Compound	Symmetry	Case	Functional	Remark	Result
aluminum and niobium co-doped ZrO2, antipolar orthorhombic phase (Pbca), at 12.5% and 12.5% of cation sites, respectively	-	zero stress, one Zr24Al4Nb4O64 special quasirandom structure (SQS)	DFT-PBEsol	not checked against measurements	ΔE vs. Pca2_1 24.7 meV per formula unit
Ir(111), with a quarter layer of O in fcc hollows (2×2)	-	surface O atom (bonded to Ir, and to W of the adsorbate; 0.8 Å above the adsorbate-free surface's top heavy atom) beside reacted WCl6 (split into Cl5W (on Ir and O) and Cl (on Ir)), coverage 0.98 per nm²	r2SCAN+rVV10	other products may be lower	bonded O–Ir distance 1.99 Å; surface–adsorbate O–W bond length 1.76 Å
fluorinated wurtzite ZnO(10-10), with 11.9 F per nm²	-	surface O atom (bonded to 3 Zn, and to Hf of the adsorbate; 1.7 Å below the adsorbate-free surface's top heavy atom) beside reacted HfCl4 (split into Cl3Hf (on F, O and Zn) and Cl (on Zn)), coverage 0.75 per nm²	PBEsol ΔSCF on r2SCAN+rVV10 geometries	its lab check passed, but had no case like this; the surface is metastable, as it has a lower form; other products may be lower	O 1s XPS binding energy referred to the vacuum level of the surface before adsorption and calibrated to a single measured peak 537.48 eV; O 1s core-level shift with respect to the substrate line 0.28 eV
cubic Cu4 In1 Y1	F-43m, cubic	at the r2SCAN equilibrium geometry	LAK	its Fermi surface is small, so slight doping could change this greatly	Sharvin conductance per unit area through the (001) plane 0.0200 ×10¹⁵ S/m²; Sharvin conductance per unit area through the (110) plane 0.0209 ×10¹⁵ S/m²; Sharvin conductance per unit area through the (111) plane 0.0210 ×10¹⁵ S/m²
amorphous Si3N4 with 4.3 NH2 and 4.3 NH per nm²	-	RuO4 adsorbed on a full inhibitor layer of butanal (bound by butanal → C4H8O*; 0.9 per nm²), 1.16 nm² cell	optB88-vdW//r2SCAN+rVV10	not checked against measurements; one patch of a glass that a learned potential made; the slab has a lower form	molecular adsorption energy (negative if bound) -0.83 eV
wurtzite Al0.75Sc0.25N with Ca on 6.25% of the cation sites and compensating vacancies on 2.08% of the N sites	-	zero stress, one Al33Sc12Ca3N47 special quasirandom structure (SQS)	hybrid DFT (HSE06)	this method missed its lab check	theoretical energy band gap (counting any defect levels) 3.3 eV
Cu(111) (clean surface)	-	O atom (bonded to C and Si) of intact adsorbed Si(nPr)(OMe)3, surface coverage 0.67 nm⁻²	r2SCAN on r2SCAN+rVV10 geometries	-	net Bader charge of the oxygen atom in the ground state -1.39 e; q_Bader(O) with the core hole (hole charge included) -0.79 e; adsorbate's uptake of Bader electrons in response to core ionisation (overstates the charge transfer) 0.29
cubic W	Im-3m, cubic	Mn on a lattice site (Mn_W)	DFT-PBEsol	a doubtful electronic state; this method missed its lab check	one third of the trace of the isotropic elastic dipole tensor, Tr(P)/3 (positive if the defect expands the lattice) -7.1 eV
gas-phase dissociation TiCp2Cl2⁻ → TiCpCl2⁻ + Cp	-	-	ωB97M-V//ωB97X-D3(BJ)	not checked against measurements	ΔE of dissociation at 0 K 2.69 eV
first transition state for In–O bond cleavage in In(OH)F(H2O)-OIn(OH)2(H2O) (In2O3 cluster model) by H3PO4 in water	-	3 further explicit waters, etchant at 1 mol/L, a path on which the metal first binds the new group; at this point: In-O forms	ωB97M-V/SMD//B3LYP-D4	-	WBI of the In–O bond to the leaving group 0.39; IAO-derived charge of the indium center 1.65 e; IAO charge q(O) of the leaving atom -0.89 e; Wiberg bond order of the In–O bond being formed 0.09
Lu-doped wurtzite AlN with Lu on 16.7% of cation sites	-	film orientation (0001), +1% biaxial strain, Al40Lu8N48 simulation cell, one quasi-random structure	r2SCAN+rVV10	not checked against measurements	longitudinal bulk acoustic wave velocity along the c axis, open circuit 8.09 km s⁻¹
the gas-phase reaction GeHF3 → GeF3 + H	-	-	a collision-limit estimate on r2SCAN-D4//PBE0-D3(BJ)	not checked against measurements	log10 of the upper limit to the high-pressure-limit rate constant (s⁻¹) at 200 °C -21.0; log10 of the upper limit to the high-pressure-limit rate constant (s⁻¹) at 300 °C -14.4; log10 of the upper limit to the high-pressure-limit rate constant (s⁻¹) at 400 °C -9.7
HfF4(100) surface with one added formula unit of HfF4	-	reaction Hf* + 4 F* + pyridine(g) → HfF4(py)(g) (py = pyridine) at the added Hf atom (originally bonded to 6 F), lateral cell area of 1.52 nm²	HSE06-D3(BJ)//r2SCAN+rVV10	not checked against measurements	total reaction energy per atom removed 0.57 eV
an isolated pair of neutral He and Te atoms	-	lowest electronic state found, positive if the Te end is positive	scalar-relativistic r2SCAN	-	μ(R = 0.8 Å) -1.47 D; μ(R = 0.9 Å) -1.40 D; μ(R = 1 Å) -1.33 D; μ(R = 1.1 Å) -1.26 D; μ(R = 1.2 Å) -1.20 D; μ(R = 1.3 Å) -1.14 D
an isolated pair of neutral Mg and Zr atoms	-	lowest electronic state found, positive if the Zr end is positive	scalar-relativistic r2SCAN	-	μ(R = 1.8 Å) 2.29 D; μ(R = 2 Å) 2.65 D; μ(R = 2.2 Å) 1.66 D; μ(R = 2.4 Å) 0.48 D; μ(R = 2.6 Å) 0.39 D
fluorinated β-phase Ga2O3(010) with 11.6 F per square nanometre	-	ligand transfer F* + SiHCl(CH3)2 → Cl* + SiHF(CH3)2, which hands Cl to a top Ga atom (originally bonded to 3 F and 2 O), lateral cell area of 1.37 nm²	rev-vdW-DF2//r2SCAN+rVV10	not checked against measurements; includes a rearrangement after desorption; the ligand ends on another atom; the surface is metastable, as it has a lower form	product desorption energy -0.33 eV
HF-mediated Ge–O bond scission in the GeO2 model cluster Ge(OH)F2-OGe(OH)3 in water	-	with 3 extra explicit water molecules and 1 M etchant, via an associative route	PBE0-D3(BJ)/SMD//B3LYP-D4	this method missed its lab check	Gibbs free energy of the reactant complex relative to the separated reactants at 25 °C 12.6 kJ mol⁻¹; Gibbs free energy of the first intermediate (adduct) relative to the separated reactants at 25 °C -16.1 kJ mol⁻¹; ΔG of TS2 vs. separated reactants (Ge–O formation, 25 °C) 16.9 kJ mol⁻¹; Gibbs free energy of the second intermediate (adduct) relative to the separated reactants at 25 °C -9.1 kJ mol⁻¹; free energy of adduct intermediate IM3 with respect to the isolated reactants at 25 °C -1.0 kJ mol⁻¹; relative Gibbs energy of intermediate 4 (adduct, 25 °C, separated reactants taken as zero) 3.6 kJ mol⁻¹
Na + Cs system (two neutral atoms in free space)	-	spin treatment: unrestricted, state: lowest found	scalar-relativistic r2SCAN	-	N↑ − N↓ at 1.2 Å separation 0.00; N↑ − N↓ at 1.3 Å separation 0.00; N↑ − N↓ at 1.4 Å separation 0.00; N↑ − N↓ at 1.5 Å separation 0.00; N↑ − N↓ at 1.6 Å separation 0.00; N↑ − N↓ at 1.8 Å separation 0.00
AlMe3 adsorbed on GaN(0001), with three F for every four top Ga atoms	-	adsorbed as the whole molecule, 0.95 per square nanometre	HSE06-D3//r2SCAN+rVV10	not checked against measurements; the slab has an unscreened polarization field; at best metastable, as a reacted form is lower in r2SCAN+rVV10; a bond of the surface opens	binding energy relative to ½ Al2Me6(g) (negative = more stable than the free dimer) -3.14 eV
gas-phase dissociative electron attachment e⁻ + tmeda → (CH3)2NCH2CH2N(CH2)CH3⁻ + H	-	parent molecule: tetramethylethylenediamine	ωB97M-V//ωB97X-D3(BJ)	not checked against measurements	thermodynamic threshold (T = 0 K) 3.98 eV
diamond cubic Si	Fd-3m	interstitial As, net spin 0 μB at charge +3 and 1 μB at charge +2	DFT (r2SCAN)	the same atoms are lower as another defect; it has rearranged away from the named sites; one charge is never the lowest (negative U); from an extrapolated curve; such values missed their lab check	Franck–Condon shift d_FC in charge state +3, from the geometry of charge state +2 0.97 eV
low quartz (SiO2)	-	Au at an interstitial site (Au_i), μ_tot(q = +1) = 0 μB, μ_tot(q = 0) = 1 μB	HISS	one charge is never the lowest (negative U); such values missed their lab check	Franck–Condon shift d_FC in charge state +1, from the geometry of charge state 0 1.82 eV; Huang–Rhys factor S for relaxation in charge state +1 from the geometry of charge state 0 84; effective harmonic phonon energy of the q = +1 potential energy curve in the +1/0 configuration coordinate diagram 18 meV; Franck–Condon shift d_FC in charge state 0, from the geometry of charge state +1 2.10 eV; Huang–Rhys factor S for relaxation in charge state 0 from the geometry of charge state +1 120; effective harmonic phonon energy of the q = 0 potential energy curve in the +1/0 configuration coordinate diagram 16 meV
alpha-Al2O3	R-3c	Sn on Al's site, charge -1, atom: Sn with 6 O at 2.16 to 2.40 Å, part of the defect	PBEsol ΔSCF on r2SCAN geometries	such values missed their lab check, which had only other elements	Sn 3d BE shift referenced to the tin-on-aluminum defect with charge +1 -2.88 eV
a-In-Ga-O (cation ratio In:Ga = 1:1)	-	O atom (bonded to 1 In and 3 Ga; 2.93 Å from the defect) at an O vacancy holding one H (charge -1; as H on metal; the missing O was bonded to 1 In and 2 Ga; nearest metals In at 1.5 Å, Ga at 1.7 Å, Ga at 2.7 Å, Ga at 3.5 Å and In at 3.7 Å)	LAK on r2SCAN geometries	such values missed their lab check; a learned potential made the glass; metals trap two of the electrons, and in HSE06 such forms are almost never as stable as charge +1	C_Q (e²qQ/h) of ¹⁷O 2.21 MHz
amorphous Si2N2O with 1.7 NH2, 3.4 OH and 3.4 NH per nm²	-	surface N atom (bonded to H and 2 Si; 1.9 Å below the surface's top heavy atom; one of 3 alike)	r2SCAN on r2SCAN+rVV10 geometries	one small patch, and a learned potential made the glass; the surface is metastable, as it has a lower form	net Bader charge of the nitrogen atom in the ground state -2.01 e; q_Bader(N) with the core hole (hole charge included) -1.59 e; range of initial-state N 1s core-level shifts among like atoms (max − min) 0.46 eV
unsupported ultrathin film of rutile-phase TiO2 (P42/mnm) consisting of 10 cation planes parallel to (001)	-	2×2 lateral supercell (A = 84 Å²), top and bottom surfaces each carrying 4 NH3	r2SCAN+rVV10	not checked against measurements	average Bader charge per cation in cation layer 1 from each surface, both sides averaged 2.25 e; average Bader charge per cation in cation layer 2 from each surface, both sides averaged 2.33 e; average Bader charge per cation in cation layer 3 from each surface, both sides averaged 2.34 e; average Bader charge per cation in cation layer 4 from each surface, both sides averaged 2.35 e; average Bader charge per cation in cation layer 5 from each surface, both sides averaged 2.35 e
wurtzite Ga0.75Sc0.25N with B on 8.33% of the cation sites	-	stress-free, one quasi-random Ga32Sc12B4N48 cell, uniform polarization reversal through the layered hexagonal structure	DFT (LDA)	-	half the switched polarization along c 128.7 μC cm⁻²
beta-SiC	-	Bi at the C position (Bi_C), charge state +1	DFT (r2SCAN)	-	Bi-Si bond length (4 nearest Si atoms) 2.35 Å; harmonic bismuth–silicon stretch constant for the 4 closest silicon atoms 17.4 eV/Å²
SnF4 (001)	-	reaction SnH* + 3 F* → Sn vacancy + SnHF3(g) at a top Sn atom (originally bonded to 6 F), lateral cell area of 1.65 nm²	ωB97M-V//r2SCAN+rVV10	not checked against measurements; a state may be metastable	desorption energy of the etching product 4.27 eV
rhombohedral Sb2Te3	-	Al at an interstitial site (Al_i), each chemical potential set to the energy per atom of the pure element	r2SCAN+rVV10 with HSE06 band edges	an unsure finite-size correction; a lower state may be missing; not checked against measurements	energy of defect formation with the Fermi level at the gap centre 0.36 eV; lowest-formation-energy charge state at midgap 1 e
second transition state in the aqueous cleavage of the Si-O bond of Si(OH)3-OTi(OH)3 (a cluster model of a silicate of Ti) by HF	-	3 further explicit waters, etchant at 1 mol/L, associative path; at this point: H transfer	B3LYP-D4/C-PCM	-	distance between the central Si and the leaving O 1.831 Å; abs(ν_imag) 705 cm^-1
Ru(CH3)Cp(CO)2 adsorbed on Ru(0001)	-	-	rev-vdW-DF2	this method missed its lab check	surface binding energy of the adsorbate, E_b (negative if bound) -2.83 eV; formation energy relative to Ru(s), CH4(g), H2O(g) and H2(g) 7.72 eV